DFT results

Ta2PbKO6 (Fm-3m) by GGA-PBEsol → density of states within about 0.2 eV of the Fermi level 0.247 states/eV per atom
AgF2H (R-3m), (0001)-plane biaxial strain: +1% by GGA-PBEsol (remark: doubtful) → hole mass (harmonic mean over directions) 4.753 m_e
C10H8Br2Cl2N2Pt (P-1), under 2 GPa pressure by r2SCAN+D3(BJ) (remark: without LO-TO splitting) → highest zone-center phonon 3229 cm-1
C34H28N4 (C2/m), under 1.5 GPa pressure by rVV10 (remark: without LO-TO splitting) → highest zone-center phonon 3171 cm-1
CrTa11 (Cmmm), (100)-plane biaxial strain: +0.8% by PET-OMat-S (machine-learned potential) → volume 17.8 Å³/atom
PdCaPO6 (P312), (0001)-plane biaxial strain: -2.4% by TM → volume 11.2 Å³/atom
Co6HfTaTiSi6 (Fmm2) by HSE06 → volume 12.5 Å³/atom
Ba2FeTaO6 (P4/mmm) by mBEEF (remark: not the ground state) → formation energy -2.84 eV/atom
CeSeF (P4/nmm) by SevenNet-l3i5 (machine-learned potential) → volume 19.8 Å³/atom
In5NAs2Sb2 (R3m) by LDA (remark: doubtful: it includes the strain energy of another functional's geometry) → formation energy 0.06 eV/atom
CaInI3 (R3m) by PET-OMAD-S (machine-learned potential) → formation energy -1.20 eV/atom
Zr2TiMo9 (Immm) by GGA-PBEsol → bulk modulus 221 GPa
Sn3TaS5Te3 (P3m1) by HSE06+D3(BJ) → density of states within about 0.4 eV of the Fermi level 0.461 states/eV per atom
Sn3O4 (P21/c), -1.5% [001] uniaxial strain by r2SCAN+rVV10 → lattice constant a 8.156 Å, lattice constant b 4.896 Å, lattice constant c 5.676 Å, density 6.184 g/cm³, mean distance to the nearest neighbour 2.066 Å, shortest distance from O to its first shell of neighbours 2.060 Å
ordered PbS0.75Te0.25 (C2/c) by HSE06 → computed smallest direct gap 0.801 eV
AuHg4 (I4/mmm), on the lattice of AuAg4 by PET-MAD-S 1.6 (machine-learned potential) → elastic constant C11 178.0 GPa, elastic constant C12 185.4 GPa, elastic constant C13 169.7 GPa, elastic constant C33 179.7 GPa, elastic constant C44 -8.06 GPa